First-principles data

| Compound | Symmetry | Case | Functional | Result |
|---|---|---|---|---|
| TiMoCoAl | F-43m | - | r2SCAN | lattice constant a 6.137 Å |
| BiTaO4 | P-1 | platinum-on-bismuth substitution (PtBi) (site 2 of 2), 1 in 4 | HSE06 | lattice constant a 5.628 Å; lattice constant b 7.796 Å; lattice constant c 7.795 Å; mean distance from the doped site to its 7 nearest neighbours 2.438 Å; change in volume per atom 1.974 % |